Calculated properties

Q: What does r2SCAN+rVV10 give for monoclinic (P21/c) HfO2 with Mg on 3.12% of the cation sites and Ta on 6.25% of the cation sites (stress-free, one quasi-random Hf29Ta2MgO64 cell)?
A: The effective coordination number of Ta is 6.7, the mean bond length of Ta is 2.045 Å, the effective coordination number of Hf is 6.7, the mean bond length of Hf is 2.123 Å, the effective coordination number of Mg is 6.3 and the mean bond length of Mg is 2.152 Å.

Task: estimate the r²SCAN result for a Ga atom (bonded to 4 O at 1.82 to 1.90 Å) in non-crystalline In-Ga oxide of metal composition In:Ga = 1:2 (non-defective cell, melt-quench realization 3) (remark: such values missed their lab check; a learned potential made the glass).
Answer: quadrupole coupling C_Q of ⁷¹Ga 10.8 MHz and field-gradient asymmetry η 0.63

Task: estimate the r2SCAN-D4/SMD//B3LYP-D4 with 12 explicit outer waters result for the aqueous-phase displacement of H₂O from the [CeF₂(H₂O)₆]²⁺ ion by F⁻ to form [CeF₃(H₂O)₅]⁺ (remark: the same calculation in ωB97M-V/SMD missed its lab check; the method's mean absolute error on like measurements is 2.9 log units).
Answer: log10 of the binding constant at 25 °C 5.7

Task: estimate the ωB97M-V//ωB97X-D3(BJ) result for the gas-phase silylation Mo((CH3)3CN)2Cl2 + SiH4 → Mo((CH3)3CN)2(SiH3)Cl + HCl (remark: not checked against measurements).
Answer: activation enthalpy at 298 K (from separated reactants, singlet path) 133.1 kJ/mol

Task: estimate the RPBE on rescaled r2SCAN geometries result for an interstitial B atom in V₂N (space group No. 162) (in equilibrium with B₂H₆ and H₂ at 1 bar each, compound phases excluded) (remark: not checked against measurements; the lowest interstitial has a host atom off its site, which may take a high barrier to reach; in the undisturbed crystal it would dissolve less, bind to vacancies more strongly and perhaps move faster; beyond the dilute limit, so only a formal value).
Answer: log10 of the solubility in B atoms per host atom (400 °C) 0.3 and log10 of the solubility in B atoms per host atom (800 °C) 2.0

Q: What does r2SCAN+rVV10 give for Pca2₁ Hf₀.₅Zr₀.₅O₂ with Sr on 6.25% and Nb on 12.5% of the cation sites (stress-free, single Hf₁₃Zr₁₃Nb₄Sr₂O₆₄ special quasirandom structure, collective polarization reversal through the nonpolar tetragonal intermediate) (remark: this method missed its lab check; probably an upper bound; real films switch at far lower fields)?
A: The intrinsic coercive field from the path's steepest slope (forward) is 8.2 MV/cm and the intrinsic coercive field from the path's steepest slope (backward) is 12.0 MV/cm.

Q: What does rev-vdW-DF2 on r2SCAN+rVV10 geometries give for isolated Sc atom on defective free-standing ML 1T-HfSe₂ (one V_Se, upper Se sublayer) (remark: not checked against measurements; may not be converged)?
A: The barrier to pass through the sheet from where it lands (from above) is 1.62 eV and the barrier to pass through the sheet from where it lands (from below) is 1.62 eV.

Q: What does harmonic transition-state theory on RPBE//rev-vdW-DF2 give for the reaction Si2Cl6* → 2 SiCl3* on Si-terminated PtSi(011) (axes b < a < c) precovered with 3.8 CH2CHCH2 per nm² (1.58 nm² cell) (remark: the barrier may be too low, as DFT didn't follow the whole path; DFT didn't follow the whole path; may be too fast, as any rise to the separated fragments isn't counted)?
A: The log10 of the reaction probability per collision from the gas (300 °C, if the layer doesn't block it) is -23.4.

Q: What does rev-vdW-DF2 give for the Ir(100) surface reaction between an adsorbed hfac ligand and CH₃OH* that produces H(hfac)* and CH₃O* (Hhfac: hexafluoroacetylacetone (enol), hfac: hexafluoroacetylacetonate) (remark: not checked against measurements)?
A: The reaction energy (each species adsorbed separately) is -0.34 eV.

Task: estimate the r²SCAN result for F on O's site next to Ga on Mg's site in MgO (space group Fm-3m) (charge 0) (remark: such values missed their lab check, which had only other elements).
Answer: initial-state Mg 2p binding-energy shift from the perfect crystal (mean over 4 atoms 2.3 Å from the defect's centre) 0.44 eV and initial-state Mg 2p binding-energy shift from the perfect crystal (one atom 3.1 Å from the defect's centre) -0.08 eV

Task: estimate the LC-ωPBE-D3(BJ)/SMD//B3LYP-D4 with no outer waters result for the aqueous conversion of [Y(H3SiO4)2(H2O)6]⁺ (dodecahedral, singlet, ligand bound by 2 O, protonated at O ×6) to [Y(H3SiO4)2(H2O)5]⁺ (pentagonal bipyramidal, singlet, ligand bound by 2 O, protonated at O ×6) (balanced by liquid water; ligand, in any protonation state: silicate) (remark: not checked against measurements).
Answer: standard Gibbs energy change at 25 °C -4.5 kJ/mol

Task: estimate the rev-vdW-DF2 result for the reaction acac* → CH3C(CH)O* + CH3CO* on Co/Si-terminated CoSi2(110) (acac: acetylacetonate) (remark: this method missed its lab check).
Answer: activation barrier from the adsorbed reactant 0.61 eV